According to r2SCAN ΔSCF, C on Al's site next to C on Al's site in α-Al2O3 [R-3c] (charge +2, atom: O with 1 C at 1.27 Å and 2 Al at 1.96 to 2.21 Å, 1.3 Å from the defect) (remark: such values missed their lab check) has an O 1s core-level binding energy shift from the defect-free crystal of 2.77 eV, an initial-state O 1s binding-energy shift with respect to the pristine crystal of 2.76 eV and a core-hole screening component of the oxygen 1s XPS chemical shift vs. the defect-free crystal of 0.01 eV.
According to r2SCAN+rVV10, antipolar orthorhombic (Pbca) ZrO₂ doped with 6.25 cat.% Sc, charge-compensated by oxygen vacancies on 1.56% of the O sites (lattice-matched to the polar phase's (111) plane under -2% biaxial strain, own minimum-energy orientation, cation disorder from a single Zr₃₀Sc₂O₆₃ SQS) (remark: not checked against measurements) has a pseudocubic lattice parameter, shortest axis of 5.008 Å, an intermediate pseudocubic lattice parameter of 5.057 Å and a longest pseudocubic lattice parameter of 5.212 Å.
At the HSE06 level, (N₂)_i in a-InGaZnO₄ (3 K/ps quench) (vs. gas-phase N₂, Fermi level set to the CB edge) (remark: a learned potential made the glass; not checked against measurements; without dispersion) shows a s.d. of the q = 0 defect formation energy (DFE) among sites next to voids of 0.25 eV.
At the PBEsol ΔSCF on r2SCAN+rVV10 geometries level, a surface Si atom (bonded to O and 2 C, and to O of the adsorbate; 1.3 Å below the adsorbate-free surface's top heavy atom) beside reacted CO2 (turned into C2H3O2 (with CH3 from the slab, on Si)) on α-cristobalite SiO2(101) with 2.4 OSiMe3 and 2.4 OH per nm² (coverage 0.61 per nm²) (remark: its lab check passed, but had no case like this; one of several forms of this termination; other products may be lower) shows a Si 2p3/2 binding energy (referenced to the vacuum level of the adsorbate-free surface, calibrated to one measured line) of 106.97 eV and a Si 2p3/2 BE shift from the substrate signal of -0.61 eV.
At the HSE06 on r2SCAN geometries level, an O atom (bonded to 1 In and 2 Ga; 3.09 Å from the defect) at an O vacancy holding one H (charge +1; as H on metal; the missing O was bonded to 3 Ga; nearest metals Ga at 2.0 Å, Ga at 2.2 Å, Ga at 2.7 Å, Ga at 3.0 Å and Ga at 3.3 Å) in a-InGaO (In:Ga = 1:5) (remark: such values missed their lab check; a learned potential made the glass; includes a lasting rearrangement of the glass) shows a nuclear quadrupole coupling constant C_Q of ¹⁷O of 4.02 MHz.
At the rev-vdW-DF2 level, a substitutional B atom in the top layer of Ru(0001) (remark: this method missed its lab check on pure metals) shows an energy change on replacing one ruthenium atom with boron drawn from gaseous BH₃ less 3/2 H₂, the removed atom going to solid ruthenium of -0.46 eV and an energy of the impurity at this site relative to the same kind of site 4.2 Å deep (negative means more stable here) of -1.43 eV.
According to rev-vdW-DF2//r2SCAN+rVV10, the reaction O-H* + Ru(EtCp)2 → O-Ru(EtCp)* + EtCpH (Ru(EtCp)2 = bis(ethylcyclopentadienyl)ruthenium) at a full inhibitor layer of acetylacetone (enol) (bound by Hacac + OH* → C5H7O2* + H2O; 2.0 per nm²), less one molecule per cell, on amorphous TiO₂ with 4.1 OH per 100 Å² of surface (supercell area of 1.46 nm²) (remark: not checked against measurements; one patch of a glass that a learned potential made) has a transition-state energy relative to the separated reactants of 1.48 eV, an activation energy from the adsorbed state of 2.34 eV, a shift of the transition-state energy by the inhibitor, inhibited less uninhibited surface, each at its best site of 1.02 eV, a reaction energy from the separated reactants to the adsorbed products of 0.25 eV and a net reaction energy with reactants and products at infinite separation of 1.27 eV.
According to BEEF-vdW on rescaled rev-vdW-DF2 geometries, Al in place of one Ni atom 4.3 Å below the Al-terminated NiAl(100) surface (remark: the same calculation in rev-vdW-DF2 missed its lab check on pure metals; the clean slab may be magnetic) has a substitution energy of Al for Ni relative to solid Al and ferromagnetic bulk Ni of 1.68 eV.
At the PBE0-D3(BJ) level, gaseous GeCl4(OH2) shows a shortest Ge-Cl bond in the coordination sphere of the central atom of 2.105 Å, an upper end of the range of central Ge to ligand Cl distances of 2.119 Å, a Ge-L bond length (L bound through O) of 3.357 Å, an IAO net atomic charge on the central germanium atom of 1.04 e and a q(Ge) of the central atom from Bader analysis of 2.00 e.
At the ωB97M-V//ωB97X-D3(BJ) level, dissociative ionization of gaseous PbBr₂ into PbBr + Br⁺ + 2 e⁻ by electron impact (remark: not checked against measurements) shows a minimum energy thermochemically required for the reaction at 0 K of 14.49 eV.
At the HSE06-D3(BJ)//r2SCAN+rVV10 level, the reaction Mg(C5H5)2(g) + H* → MgC5H5* + C5H6(g) (exchange with a surface group; the molecule's C atom bonds to the surface group's H atom, and the rest of the molecule stays on the surface) at a surface N atom on GaN(0001̄):H (three out of four top-layer atoms carry H, 1.05 nm² simulation cell) (remark: not checked against measurements; a lower path may exist; includes a rearrangement after desorption) shows an overall barrier height, largest energy difference between any state and a later, higher one, counting desorption of 1.58 eV.
According to ωB97M-V//ωB97X-D3(BJ), the gas-phase unimolecular decomposition of the SiCl₃(NCO) cation to SiCl₂(NCO) + Cl⁺ (remark: not checked against measurements) has a ΔE of dissociation at 0 K of 6.67 eV.
At the rev-vdW-DF2 level, CH₃CHC* dissociation to CH₂CHC* + H* at the (111) surface of rhodium (remark: this method missed its lab check) shows an E_TS − E_IS, with the adsorbed reactant as initial state of 0.71 eV.
According to PBEsol, interstitial B at the 60° dislocation with Burgers vector b = 1/2⟨110⟩ in Al (aluminium) [Fm3̄m] (b = 1/2⟨110⟩, line direction ⟨110⟩, slip plane (111), defect spacing of 8.5 Å along the line) has a bulk value of the shortest B bond length of 2.13 Å and a Löwdin charge of B in the bulk of -1.00 e.
At the r2SCAN+rVV10//rev-vdW-DF2 level, the reaction NH3* + F* → NH2* + HF* on Al-terminated RuAl(100) (remark: the same calculation in rev-vdW-DF2 missed its lab check; a lower minimum lies just before the saddle) shows an activation energy E_a (reference: reactants adsorbed separately) of 1.85 eV.
According to RPBE, B2 AgCd (remark: not checked against measurements; the lattice has imaginary phonons at 295 K in one or more functionals) has a ballistic conductance per unit area across the (001) plane of 0.801 ×10¹⁵ S/m², a ballistic conductance per unit area across the (110) plane of 0.777 ×10¹⁵ S/m², a ballistic conductance per unit area across the (111) plane of 0.822 ×10¹⁵ S/m² and a ballistic conductance per area, mean over all planes of 0.796 ×10¹⁵ S/m².
According to rev-vdW-DF2, (CH₃)₃CNH₂* dissociation to CH₃C(CH₂)(CH₃)NH₂* + H* at the (111) surface of copper has a d(C–H) at the transition state for the bond being cleaved of 1.77 Å, a ν‡ (magnitude of the imaginary frequency, fixed slab) of 881 cm-1, a net atomic Bader charges summed over the adsorbate in the transition state of -0.14 e and a ΔZPE‡ (forward) of -0.19 eV.
At the transition-state theory on HSE06-D3(BJ)//r2SCAN+rVV10 level, the ligand transfer O* + BF3 → O-BF2* + F*, which hands F to a top In atom (originally bonded to 5 O) on pristine bixbyite In₂O₃(111) surface (cell area 1.78 nm²) (remark: not checked against measurements; the ligand ends on another atom) shows a log10 of the rate constant (s⁻¹) from the adsorbed state at 150 °C of 7.3, a log10 of the rate constant (s⁻¹) from the adsorbed state at 250 °C of 8.5 and a log10 of the rate constant (s⁻¹) from the adsorbed state at 350 °C of 9.4.
According to optB88-vdW//rev-vdW-DF2, ZnCl₂ on the (111) surface of nickel (remark: the same calculation in rev-vdW-DF2 missed its lab check on binding energies; some starts fell apart, so it may be short-lived) has a Gibbs free energy change on adsorption (harmonic) at 200 °C and 10 Pa of -0.61 eV, a Gibbs free energy change on adsorption (harmonic) at 300 °C and 10 Pa of -0.38 eV and a Gibbs free energy change on adsorption (harmonic) at 400 °C and 10 Pa of -0.16 eV.
According to a mean-field microkinetic model on optB88-vdW//rev-vdW-DF2 (worse than guessing on published processes), thermal ALD, film: WSi₂, starting surface: tetragonal WSi₂(112), Si-terminated, pulse sequence: WCl₆, SiH₄, H₂ (doses: 10 Pa for 2 s then 100 Pa for 10 s then 100 Pa for 10 s, with 5 s purges) (remark: this model missed its lab check; some by-products' volatility is assumed; saturation is unsure, as dense layers rebuild the surface; no growth of WSi2, with solid WCl4 favoured; that may be false, as this functional puts deposition too far uphill) has a net Si growth per cycle at 100 °C of 0.00 atoms/nm² and a net W growth per cycle at 100 °C of 0.00 atoms/nm².
According to ωB97X-D3(BJ), gaseous BiH2⁻ (singlet, anion of: bismuth dihydride) has a Bi–H distance (center to ligand) of 1.802 Å and a θ(H–Bi–H) of 90 deg.
According to ωB97M-V/SMD//B3LYP-D4, the aqueous cleavage of the Si-N bond of Si(OSi(OH)3)(OH)2-NHSiH3 (a cluster model of nitride with silica on it) by OH⁻ (associative pathway, 3 additional explicit waters, etchant concentration 1 mol/L) (remark: this method missed its lab check; the change with temperature is unreliable; ωB97M-V's Si-N barriers are far below those from measured etch rates) has an overall free-energy barrier ΔG‡ (80 °C, largest climb from the reactants or any earlier minimum) of 62.0 kJ mol⁻¹ and a per-bond log10 TST rate (rate in s⁻¹) for 1 M etchant at T = 80 °C of 3.7.
According to CCSD(T)//ωB97X-D3(BJ), gaseous Bi(SiH3)3 (name: tris(silyl)bismuth) (remark: not checked against measurements) has an IE_v of 8.73 eV, a first adiabatic ionization energy of 7.82 eV, an adiabatic electron affinity of 0.43 eV and a VDE of the anion of 1.40 eV.
At the DD-RSH-CAM level, Mg in an interstitial position (Mgᵢ) in tungstenite (tungsten(IV) sulfide) [P6₃/mmc] (remark: a further charge may be stable; a lower state may be missing; this method missed its lab check) shows a highest stable defect charge state of 2 e and a lower end of the stable charge-state range of 0.00 e.